Computed values

When PbBaS2 (space group No. 166) is calculated with r2SCAN+rVV10, the average electron effective mass is 0.34 m_e.

When Ga2GeTe (space group No. 122) is calculated with r2SCAN+rVV10, the average electron effective mass is 0.06 m_e.

When Sb2AsS2 (space group No. 12) is calculated with r2SCAN+D4, the average electron effective mass is 0.23 m_e.

When SbSeI (space group Pnma) is calculated with r2SCAN meta-GGA, the average electron effective mass is 0.32 m_e.